[DFT-r2SCAN] IrO₂ (P4₂/mnm), P at an interstitial site (Pᵢ), ground-state interstitial configuration, 3 O nearest neighbours of P, Ir host atoms displaced from ideal positions: minimum P-O distance = 1.55 Å, P offset from the closest perfect-lattice Ir position (a vacancy) = 0.80 Å